Computed values

We ran HSE06 hybrid DFT on polar orthorhombic (Pca21) Hf0.5Zr0.5O2 with Sr on 3.12% of the cation sites, compensating vacancies on 1.56% of the O sites and uncompensated vacancies on 1.56% of the O sites (stress-free, one quasi-random Zr16Hf15SrO62 cell, single domain, axis 1 the long one and 3 along the polarization as counted from fluorite) (remark: not checked against measurements) and found that its e33 is -0.78 C/m², its e31 is -0.88 C/m², its e32 is -1.06 C/m², its e15 is 0.13 C/m² and its e24 is 0.71 C/m².